Computed values

La-Ir-Ni compound La₂Ir₂Ni in C2/m, neutral H at an interstitial site, relative to the pure elements, supercell of 30 atoms by DFT-HSE06 (remark: doubtful: it includes the strain energy of another functional's geometry) => energy of formation -0.4 eV
Ti2VCN2 in I4/mmm by DFT-r2SCAN => E_f -1.5 eV atom⁻¹
chalcopyrite CuInSe2 in I-42d, Hg substituting for Cu, 1 in 8 by vdW-DF3-opt1 => calculated energy separation between the highest filled and lowest empty states 0.000 eV
yttrium copper silicide (YCuSi) in P4/nmm, neutral Cu vacancy, relative to the pure elements, supercell of 24 atoms by DFT-HSE06 (remark: doubtful: it includes the strain energy of another functional's geometry) => energy of formation 1.1 eV
Pd-Au-Ag-Sn compound Pd₃Au₄AgSn₈ in P-3m1, neutral Ag antisite on the Au site (next to 2 Pd and 6 Sn), calculated in a cell of 48 atoms by optB88-vdW => density of states within about 0.4 eV of the Fermi energy 0.381 states/eV per atom
Mn-Fe-Co compound MnFe₂Co₃ in Cmmm, (010)-oriented surface, 12.0 Å thick film by DFT-HSE06 => calculated Eg 0.0 eV
zirconium niobium nitride (ZrNbN₂) in P6₃mc, neutral Zr antisite on the Nb site, relative to the pure elements, supercell of 32 atoms by r²SCAN+D3(BJ) => energy of formation -1.5 eV
Ga₅AlP₂Sb₄ in P1, neutral Ga vacancy (site 1 of 3), relative to the pure elements, supercell of 24 atoms by DFT-HSE06 (remark: doubtful: it includes the strain energy of another functional's geometry) => energy of formation 3.2 eV
AgTl2AsSe4 in P1, Hg substituting for Ag, 1 in 4 by MS0 (remark: doubtful: it includes the strain energy of another functional's geometry) => substitution energy E_sub 0.8 eV
W-Rh compound WRh₅ in Amm2 by DFT-HSE06 => density of states within about 0.4 eV of the Fermi energy 0.785 states/eV per atom
TaFeCo4 in F-43m by PBEsol+DMFT => largest long-lived d-shell local moment in the paramagnetic state 2.324 Bohr magnetons, maximum short-time (τ = 0) d-shell moment 2.619 Bohr magnetons
Cd₄SSe₃ in P3m1, Ga atom occupying a Cd lattice site (site 3 of 8), 1 out of 24 by DFT-r2SCAN => substitution energy E_sub 1.1 eV
Co-Ni-Cu compound CoNi₂Cu₂ in P-3m1 by PET-OMat-S (machine-learned potential) => min. optical phonon freq. at Γ (imag. as negative) 75.36 cm-1
indium gold antimonide (InAu₂Sb) in P-6m2, neutral In antisite on the Sb site, relative to the pure elements, supercell of 32 atoms by PBEsol+D3(BJ) (remark: doubtful: it includes the strain energy of another functional's geometry) => energy of formation -0.4 eV
SiSe2 in P21/c, Be substituting for Si (site 2 of 2), 1 in 8 by HISS => calculated maximum bandgap in the neighbourhood of the Fermi energy 2.702 eV, calculated energy separation between the highest filled and lowest empty states 2.702 eV; vs experiment: undoped SiSe2 (phase not stated): band gap 2.4 eV
Ti-Rh-Co compound Ti₄RhCo in P4/mmm, (110)-oriented surface, 8.5 Å thick film by DFT-PBEsol => surface energy γ 2.3 J/m^2
yttrium aluminum chloride (Y₄AlCl₅) in P-1, neutral native Al interstitial, calculated in a cell of 30 atoms by SOGGA => density of states within about 0.4 eV of the Fermi energy 0.438 states/eV per atom
Sr-Al-Sn compound Sr₃Al₂Sn₄ in C2/m, (010)-oriented surface, 9.1 Å thick film by DFT-HSE06 => calculated Eg 0.0 eV
hafnium nitride (Hf₂N) in Pnnm, (010)-oriented surface, 8.2 Å thick film by optB88-vdW => density of states within about 0.2 eV of the Fermi energy 0.863 states/eV per atom
Cd₈S₄SeTe₃ in P1 by B3LYP => calculated maximum bandgap in the neighbourhood of the Fermi energy 1.302 eV, calculated energy separation between the highest filled and lowest empty states 1.302 eV
HfGa2-type TiAl₂, Zr atom occupying a Ti lattice site, 1 out of 8 by DFT-PBEsol => density of states within about 0.4 eV of the Fermi energy 0.445 states/eV per atom
calcium cobalt silicide (CaCoSi) in P4/nmm, (100)-oriented surface, 13.5 Å thick film by DFT-PBEsol => calculated Eg 0.0 eV
Hf2ZrSeTe5 in P3m1, Ta substituting for Hf (next to 6 Te), 1 in 8 by rVV10 => substitution energy E_sub 1.7 eV
Rh-Ag compound RhAg₈ in I4/mmm, (001)-oriented surface, 8.1 Å thick film by DFT-HSE06 => calculated Eg 0.0 eV